Q: What does r2SCAN give for Ca2P2S6(011) (space group P21/c) (top layer CaS, then 4 S)?
A: The tensile surface stress averaged over directions is 0.1 N/m.

Q: What does r²SCAN+rVV10 give for the (001) surface of SnMoO2 (space group C2/m) (ending in Sn over O and, on the other side, ending in O over Mo)?
A: The mean surface energy is 0.74 J/m² and the mean tensile surface stress averaged over directions is 0.3 N/m.

Task: estimate the r2SCAN result for a dilute O solute on B's site in Mg2CoIr5B2 (space group P4/mbm).
Answer: heat of solution at saturation 5.88 eV and change of volume 2.4 Å³ per solute atom

Task: estimate the r2SCAN result for YAlGeO5(010) (space group Pbam) (top layer 2 O, then Y).
Answer: calculated gap at face 3.64 eV

Q: What does HSE06 give for tricalcium dinitride(01-12) (space group R-3c) (top layer Ca, then N, from the bulk band edges)?
A: The ionization potential is 3.41 eV.

Task: estimate the r²SCAN with HSE06 band edges result for Cl incorporated on the O sublattice in CoBO3 (space group R-3c).
Answer: unpaired electrons (charge +1) 0.00 and unpaired electrons (charge 0) 1

Task: estimate the r²SCAN+rVV10 with HSE06 band edges result for a missing Se atom in Ag2In2TeSe3 (space group C2) (site 2b at 0 0.76 0.5, in the growth that favours it most) (remark: further charges may be stable).
Answer: formation energy with Fermi level in mid gap 1.33 eV

Q: What does r²SCAN+rVV10 give for Ca2SnSe3(103) (space group Immm) (top layer Ca2SnSe3, then Ca2SnSe3)?
A: The outer atoms move out from slab middle (Se) is 0.00 Å, the outer atoms move out from slab middle (Ca) is -0.09 Å and the outer atoms move out from slab middle (Sn) is -0.12 Å.